Calculated properties

Compound	Symmetry	Case	Method	Lattice constant a [Å]	Lattice constant b [Å]	Lattice constant c [Å]	Density [g/cm³]	Mean distance to the nearest neighbour [Å]	Shortest distance from Bi to its first shell of neighbours [Å]
Bi3V3N8	No. 6	under uniaxial strain of +1.2% in the [100] direction	DFT (PBE)	8.127	3.322	9.196	6.004	1.919	2.197